Computed values

MoNiGe2 (P4mm) / PET-OMat-S (machine-learned potential) / energy of formation: 0.1 eV per atom
SO2 (Ama2) / RPA@r2SCAN (remark: doubtful: it includes the strain energy of another functional's geometry) / energy of formation: -0.9 eV per atom
ZrPtGe (P63mc) / HSE06 (remark: doubtful: it includes the strain energy of another functional's geometry) / energy of formation: -1.1 eV per atom
Sr2Ca3Bi2O2 (P-4m2) / mBEEF / energy of formation: -1.9 eV per atom
VZr2Se2S4 (C2/m) / rVV10 / energy of formation: -1.3 eV per atom
SnMoS4 (Pm) / r2SCAN+D3(BJ) / energy of formation: -0.5 eV per atom
Zr2SSe3 (Pm) / r2SCAN (remark: doubtful: it includes the strain energy of another functional's geometry) / energy of formation: -1.6 eV per atom
In5AlP6 (Pmm2) / optB88-vdW (remark: doubtful: it includes the strain energy of another functional's geometry) / energy of formation: -0.3 eV per atom
NbAg2Au (I4/mmm) / optB88-vdW (remark: doubtful: it includes the strain energy of another functional's geometry) / energy of formation: 0.3 eV per atom
BaAg2Se2 (I4/mmm) / r2SCAN / energy of formation: -1.0 eV per atom
ZrNb5N6 (P-6m2) / HSE06 (remark: doubtful: it includes the strain energy of another functional's geometry) / energy of formation: -1.3 eV per atom
La3FeSn (P4mm) / PET-OMat-S (machine-learned potential) / energy of formation: -0.4 eV per atom
HfIrAuIn (F-43m) / PET-OMAD-S (machine-learned potential) / energy of formation: -0.4 eV per atom
WCr2O8 (P-3m1) / rVV10 / energy of formation: -2.0 eV per atom
BaSn2O3 (C2/c) / r2SCAN / energy of formation: -2.0 eV per atom
GdHBr2 (P6_3/mmc) / rVV10 / energy of formation: -1.8 eV per atom